Calculated properties

A surface Ir atom (bonded to H and 9 Ir; level with the adsorbate-free surface's top heavy atom; one of 4 alike) beside reacted H2 (split into 2 × H (on Ir)) on pristine Ir(111) (coverage 0.98 per nm²) was studied in r2SCAN+rVV10 (remark: other products may be lower), where its d(Ir–H) equals 1.91 angstrom, its smallest bonded Ir–Ir distance equals 2.66 angstrom and its largest bond length d(Ir–Ir) equals 2.80 angstrom.

An O vacancy (charge +1) in amorphous In-Zn oxide (In:Zn = 1:1) was studied in HSE06 on r2SCAN geometries (remark: not checked against measurements; a learned potential made the glass; such forms are almost never the stable ones; most sites may ionize in a larger cell; some sites aren't minima in HSE06), where its standard deviation of the full EPR spectrum due to In, Ga and H hyperfine coupling, averaged over 17 sites equals 264.1 mT, its minimum standard deviation of the full EPR spectrum due to In, Ga and H hyperfine coupling among 17 sites equals 15.9 mT, its second-moment width √M_2 of the whole EPR spectrum from In, Ga and H hyperfine couplings (highest of 17 sites) equals 549.4 mT and its spread in overall ESR rms width from combined In, Ga and H hfs (1σ over 17 sites) equals 159.9 mT.

Within r²SCAN, a Ga atom (bonded to 4 O; 3.15 Å from the defect) at an O vacancy (charge 0; the missing O was bonded to 2 Ga and 1 Zn; nearest metals Ga at 2.3 Å, Zn at 2.7 Å, Ga at 3.1 Å, Ga at 3.2 Å and Zn at 3.5 Å) in InGaZnO4 with an amorphous structure (remark: not checked against measurements; a learned potential made the glass; includes a lasting rearrangement of the glass; with the core hole its sign may differ) is found to have an initial-state Ga 1s core-level binding energy shift relative to the Ga average in the defect-free film of -0.01 eV and an initial-state contribution to the Ga 1s binding energy shift, referenced to the same atom with no defect present of 0.09 eV.

Within r2SCAN+rVV10//rev-vdW-DF2, the loss of one H atom from adsorbed PH3 to the Al/Co-terminated CoAl(110) surface, leaving PH2* and H* (remark: not checked against measurements; the slab's lower magnetic state isn't used) is found to have a reaction energy with each species adsorbed separately of -1.23 eV.